formula & space group & system & theory & remark & mean electron mass [m_e] \\
\hline
Mg2CdCl6 & P-31m, #162 & - & vdW-DF-C09 & - & 0.46 \\
BiSbSTe2 & R3m, #160 & - & optB88-vdW & - & 0.33 \\
Hf2GeN2O3 & Cmc2_1, #36 & - & r2SCAN+rVV10 & - & 1.07 \\
SnPtSSe3 & C2/m, #12 & - & DFT (PBE) & doubtful & 0.66 \\
MoSeTe & Cm & sheet, 1 layer & r2SCAN meta-GGA & - & 0.59 \\
YSi2TaO8 & I-4m2, #119 & - & DFT (PBE) & - & 2.04 \\
Ni2Cl3Br & C2/m & sheet, 2 layers & rev-vdW-DF2 & doubtful & 1.38 \\
Pb2SSe & P3m1, #156 & - & r2SCAN meta-GGA & - & 0.31 \\
In2SeS & P-3m1, #164 & - & PBEsol+D3 & - & 0.08 \\
InAlS3 & R3c, #161 & - & DFT (PBEsol) & - & 0.14 \\
Sn2Pb2Ge4SeS7 & Cm, #8 & - & optB86b-vdW & - & 0.34 \\
BiSbTe3 & R-3m, #166 & freestanding sheet, 2 layers & PBE+D3(BJ) & - & 0.09 \\
ZnGa2S4 & R-3m & - & DFT-LDA & - & 0.17 \\
AsPTe3 & C2/m, #12 & freestanding sheet, 2 layers & r2SCAN+D3(BJ) & - & 0.09 \\
BiSbSe3 & C2/m, #12 & freestanding sheet, 2 layers & revPBE+D3(BJ) & doubtful: differences from other cells or methods may come from unequal k-meshes, smearings or other settings & 0.21 \\
TaNbP2O10 & P4mm, #99 & - & PW91 & - & 1.47 \\
Bi2Cl5F & I4/mmm, #139 & - & r2SCAN meta-GGA & - & 0.19 \\
GaAl2As2P & Cm, #8 & - & DFT (PBE) & doubtful & 0.35 \\
HfTiS4 & Pc & - & DFT (PBE) & - & 0.88 \\
magnesium metatitanate (MgTiO3) & C2/m, #12 & - & PBE+U & - & 1.51 \\
Hf2ZrTiS8 & C2/m, #12 & freestanding sheet, 1 layer & DFT-LDA & doubtful & 0.48 \\
wurtzite-derived Zn3WN4 & - & - & DFT (PBEsol) & - & 0.79 \\
Na2Li2ScNbN4 & Pm, #6 & - & PW91 & - & 0.44 \\
Cd3HgZn2Te6 & P1, #1 & - & PBE+D3 & - & 0.05 \\
Al5As4Sb & I-4m2, #119 & - & DFT (PBEsol) & - & 0.35 \\
CsSrICl2 & P4mm, #99 & - & DFT (PBE) & - & 0.39 \\
Mg2Zn5CdO8 & P1 & - & AM05 & - & 0.20 \\
Cd5S2Se2Te & I-4m2, #119 & - & DFT (PBEsol) & - & 0.06 \\
Cd3HgTe4 & P-43m, #215 & - & DFT (PBEsol) & - & 0.03 \\
Cd4Zn2SeSTe4 & C2, #5 & - & DFT-LDA & - & 0.06 \\
AgBiPCl & R3m, #160 & freestanding sheet, 1 layer & rev-vdW-DF2 & doubtful: the gap is so narrow that the bands may be inverted & 0.19 \\
Be2LaScO5 & Cc, #9 & - & DFT-LDA & - & 1.30 \\